DFT results

Compound	Symmetry	Case	Functional	Remark	Result
4H-CSi	P6₃mc, #186	B on the Si site neighboring B on the Si site, 4H polytype, charge 0, on the Si site with 4 C at 1.89 to 1.90 Å, atom: B with 4 C at 1.60 to 1.98 Å, part of the defect	r2SCAN ΔSCF	such values missed their lab check, which had only other elements	B 1s XPS chemical shift vs. B on the Si site (q = -1) 0.46 eV; initial-state B 1s binding-energy shift with respect to the B_Si defect with charge -1 0.39 eV; final-state contribution to the B 1s core-level shift relative to B on the Si site in charge state -1 0.07 eV
Ni(Me-amd)2 adsorbed on Ni-terminated δ-Ni2Si(100) (axes b < a < c) precovered with 6.4 CH3 per nm²	-	1.57 nm² cell, Me-amd: N,N'-dimethylacetamidinate	optB88-vdW//rev-vdW-DF2	the same calculation in rev-vdW-DF2 missed its lab check on clean surfaces; the surface itself rearranges; the layer rearranges into a higher form than its reference, and a lower one may exist	E_ads (negative if bound) -2.15 eV; coverage-induced change in adsorption energy from the clean surface (positive if weaker) 2.24 eV
amorphous In-Zn oxide (In:Zn = 1:1)	-	O atom (neighbours Zn at 1.92 Å (which has 4 O), Zn at 1.95 Å (5 O), Zn at 1.98 Å (4 O), In at 2.09 Å (5 O)), defect-free, quenched sample 3, 1 eV broadening, energy scale calibrated to ZnO's measured peak	LAK with a full core hole on r2SCAN geometries	such values missed their lab check; a learned potential made the glass	oxygen K-edge XAS onset (0.25 Mb cross-section threshold) 532.30 eV; center of mass of the O K-edge XAS spectrum between 528 and 548 eV 538.69 eV; O K-edge XAS peak position (only peak) 536.4 eV
underdense amorphous InGaZnO₄ of density 5.53 g/cm³	-	O atom (bonded to 1 In, 2 Ga and 1 Zn; 3.83 Å from the defect) at interstitial H (charge +1; as a hydroxyl; nearest metals In at 2.6 Å, In at 2.6 Å, Zn at 2.8 Å, Ga at 3.0 Å and Ga at 3.0 Å)	r²SCAN	not checked against measurements; a learned potential made the glass; without the cell's charged background, about 0.2 eV higher per unit of positive charge; with the core hole its sign may differ	initial-state O 1s core-level shift (CLS) from the mean O binding energy in the defect-free film 0.40 eV; change in the atom's initial-state O 1s binding energy on introducing the defect 0.06 eV
H-covered Si(110)	-	reaction GaCl3(g) + H* → GaCl2* + HCl(g) (exchange with a surface group; the two bonds swap partners) at a surface Si atom, 1.25 nm² cell	RPBE//r2SCAN+rVV10	not checked against measurements; a higher saddle may lie on the way; other bonds change too	activation energy from the adsorbed state 1.52 eV; energy of the transition state above the separated reactants 1.71 eV; backward barrier from the adsorbed products 0.93 eV; energetic span of the reaction path, desorption included (largest rise from any state to a later one) 1.71 eV
HfF4(100) with one added HfF4 unit	-	reaction Hf(CH3)* + F* + CH4(g) → Hf(CH3)2* + HF(g) at the added Hf atom (originally bonded to 6 F), 1.52 nm² cell	HSE06-D3(BJ)//r2SCAN+rVV10	not checked against measurements	reaction energy for uptake of the ligand 2.46 eV
the gas-phase reaction [GeEt2]2 → 2 GeEt2	-	-	a collision-limit estimate on ωB97M-V//PBE0-D3(BJ)	not checked against measurements; unsure, as CCSD(T) disagrees	log10 of an upper bound on the high-pressure rate constant in s⁻¹ at 200 °C 4.6; log10 of an upper bound on the high-pressure rate constant in s⁻¹ at 300 °C 7.3; log10 of an upper bound on the high-pressure rate constant in s⁻¹ at 400 °C 9.2
the gas-phase dissociative electron attachment e⁻ + CF3OO → CF3⁻ + O2	-	parent molecule: trifluoromethylperoxyl radical	r2SCAN-D4//ωB97X-D3(BJ)	not checked against measurements	0 K thermochemical limit for the reaction -0.09 eV
V atom adsorbed on the Al-terminated (001) surface of D0_22 Al₃V	-	non-reconstructed surface, lowest-γ termination	RPBE	not checked against measurements; its lowest form is V on Al's site plus Al adatom; uses lower magnetic states in which it wasn't relaxed; this ideal face wouldn't be stable in equilibrium	effective formation energy (stoichiometric bulk reference, 300 °C) 0.97 eV
hexagonal La₂O₃	-	vanadium on the La site, lowest-energy configuration for each charge state	DD-r2SCAN	not checked against measurements	lowest principal value of the elastic dipole tensor for q = +2, EF = E_VBM (positive = expansive) -5.1 eV; middle principal elastic dipole moment at charge +2, Fermi level at VBM (sign convention: positive expands the crystal) -5.1 eV; elastic dipole tensor, max. principal value (q = +2, EF at VBM, > 0 for expansion) 8.3 eV
Ta(C₂H₄)Br₄(ads) → TaBr₄(ads) + C₂H₄(ads) on Al₃Ta(110) with Al termination	-	-	r2SCAN+rVV10//rev-vdW-DF2	the same calculation in rev-vdW-DF2 missed its lab check	Ea from the adsorbed reactant 0.59 eV
the reaction CH3NC(CH3)NCH2* + O* → CH3NC(CH3)NCH* + OH* on Co(0001)	-	-	rev-vdW-DF2	not checked against measurements	reaction energy with each species adsorbed separately 0.07 eV
amorphous-phase Ga₂O₃	-	O atom (bonded to 3 Ga; 3.89 Å from the defect) at an O vacancy (charge 0; the missing O was bonded to 2 Ga; nearest metals Ga at 1.3 Å, Ga at 1.6 Å, Ga at 3.0 Å, Ga at 3.5 Å and Ga at 3.7 Å)	r²SCAN	such values missed their lab check; a learned potential made the glass; includes a lasting rearrangement of the glass	nuclear quadrupole coupling constant C_Q of ¹⁷O 5.14 MHz; asymmetry ηQ of the quadrupole coupling tensor 0.78
β-N₄Si₃	-	O at an interstitial site neighboring Al on the Si site, lowest-energy configuration for each charge state	r²SCAN	not checked against measurements	lowest principal value of the elastic dipole tensor for q = -1, EF = E_VBM (positive = expansive) 5.3 eV; middle principal elastic dipole moment at charge -1, Fermi level at VBM (sign convention: positive expands the crystal) 12.5 eV; elastic dipole tensor, max. principal value (q = -1, EF at VBM, > 0 for expansion) 14.5 eV
gaseous Se(SH)	-	name: (sulfanyl)selenium	ωB97X-D3(BJ)	-	ZPE 0.252 eV
F-43m InP containing 3.1×10²⁰ cm⁻³ of Si_In defects (1.56% of In sites)	-	non-SOC calculation, ordered array of charge-neutral dopants, undoped r2SCAN+rVV10 cell parameters	TASK on r2SCAN geometries	the same calculation in HSE06 missed its lab check; the sampled k-points may miss some valleys	increase in the optical gap ΔEg,opt (undoped host, equal electron density in jellium) 0.703 eV; m*e,opt of the undoped host at matched carrier density with jellium compensation 0.266 m0; unscreened plasma frequency of the undoped host with the same number of electrons in a jellium background 1.26 eV
gas-phase reaction Zn(iPr)Cl → ZnCl + iPr	-	-	a collision-limit estimate on CCSD(T)//PBE0-D3(BJ)	not checked against measurements	log10 of an upper bound on the high-pressure rate constant in s⁻¹ at 200 °C -13.0; log10 of an upper bound on the high-pressure rate constant in s⁻¹ at 300 °C -7.5; log10 of an upper bound on the high-pressure rate constant in s⁻¹ at 400 °C -3.6
C	Fd3̄m, #227	native C interstitial neighboring a native C interstitial, charge -1, spin 1/2, about C1 symmetry, nucleus: C with 4 C at 1.53 to 1.55 Å, 2.4 Å from the atom with the most spin	HSE06	-	principal ¹³C hyperfine coupling constant of smallest magnitude 29.9 MHz; ¹³C hyperfine tensor eigenvalue with the second-largest absolute value 30.0 MHz; A(¹³C) principal value (largest in magnitude) 35.4 MHz; core spin-polarisation contribution to the ¹³C Fermi contact term -1.07 MHz
a-InGaZnO (In:Ga:Zn = 1:1:2)	-	O atom (bonded to 3 In and 1 Zn at 1.97 to 2.33 Å), pristine structure from quench run 4	LAK on r2SCAN geometries	such values missed their lab check; a learned potential made the glass	nuclear quadrupole coupling constant C_Q of ¹⁷O 1.78 MHz
product complex of the gas-phase protolysis NiCp2 + CH3OH → Ni(CH3O)Cp + CpH	-	total spin 1	ωB97X-D3(BJ)	-	d(H–C) for the bond formed by the reaction 1.11 Å; Mayer bond order of the H–C bond formed in the reaction 0.91
amorphous indium-gallium oxide (2:1 In:Ga)	-	In atom (with a share of the trapped electrons; neighbours O at 2.14, 2.18, 2.32, 2.33 and 2.36 Å; nearest metal Ga at 2.64 Å; 5.54 Å from the defect) at an O vacancy holding one H (charge -1; as H on metal; the missing O was bonded to 2 In and 1 Ga; nearest metals In at 1.8 Å, In at 2.2 Å, Ga at 2.9 Å, Ga at 3.2 Å and Ga at 3.2 Å)	r²SCAN	not checked against measurements; a learned potential made the glass; it may ionize in a larger cell; metals trap two of the electrons, and in HSE06 such forms are almost never as stable as charge +1; without the cell's charged background, about 0.2 eV higher per unit of positive charge; with the core hole its sign may differ	initial-state In 1s core-level shift (CLS) from the mean In binding energy in the defect-free film -0.13 eV; change in the atom's initial-state In 1s binding energy on introducing the defect -0.04 eV
an isolated pair of neutral Cl and Ba atoms	-	lowest electronic state found, relative to the separate atoms	scalar-relativistic PBE0	not checked against measurements	interaction energy at a separation of 2 Å -0.324 eV; interaction energy at a separation of 2.2 Å -3.119 eV
the reaction HCOOH* + O* → HCOO* + OH* on W(110)	-	-	rev-vdW-DF2	not checked against measurements	reaction energy with each species adsorbed separately 0.19 eV
gaseous GaMe(dmae)	-	name: (2-dimethylaminoethoxo)(methyl)gallium	ωB97M-V//ωB97X-D3(BJ)	-	energy change of the cation on relaxation from the neutral geometry -1.29 eV; ΔE for anion relaxation from the neutral equilibrium structure -0.59 eV